Computed values

Q: What does r2SCAN give for the (114) tetragonal CaZnBi$_2$ surface [I4/mmm, tetragonal]?
A: The surface energy is 0.52 J/m2.

Task: estimate the r2SCAN result for the (310) cubic MgZnSn surface [F$\bar{4}$3m, cubic].
Answer: surface energy 0.83 J/m2